Simulation summary

When lithium tantalate (LiTaO₃) in R3c, No. 161 (LiNbO₃-type, (0001)[-1100] shear, other stress components relaxed) is calculated with RPBE (remark: the same calculation in r2SCAN missed its lab check; the functionals may not fail in the same way; in r2SCAN an instability sets in before the peak), the theoretical shear strength at the first true-stress peak is 6.95 GPa.
When an ordered alloy formed by replacing 1 out of every 8 Al atoms with Zn in aluminum nitride (AlN) in P6₃mc, No. 186 (hexagonal wurtzite, P3m1-symmetric Al₇ZnN₈ cell with no net charge, shear deformation in the (10-10)[-12-10] system, otherwise stress-free) is calculated with RPBE (remark: not checked against measurements; the magnetic moment jumps along the path; earlier instabilities weren't tested), the theoretical shear strength at the first true-stress peak is 15.4 GPa, the engineering shear strain at peak shear stress is 24.5 % and the relative change in theoretical shear strength compared with the undoped material is -14.2 %.
We ran DFT (r2SCAN) on iridium (Ir) in Fm-3m, No. 225 (under (111)[11-2] shear, all other stress components relaxed) (remark: this method missed its lab check; in r2SCAN an instability sets in before the peak) and found that its theoretical shear strength at the first true-stress peak is 20.1 GPa and its ratio of ideal shear strength to shear modulus is 0.094.
We ran HSE06 on r²SCAN geometries on an ordered alloy formed by replacing 1 out of every 32 Si atoms with Ge in silicon (Si) in Fd-3m, No. 227 (neutral Si₃₁Ge supercell, space group I-43m, (111)[11-2] shear, all other stress components relaxed) (remark: not checked against measurements; a rough estimate, from a coarse k-mesh; earlier instabilities weren't tested) and found that its estimated ideal shear strength (ISS) at the peak strain from r2SCAN is 9.63 GPa.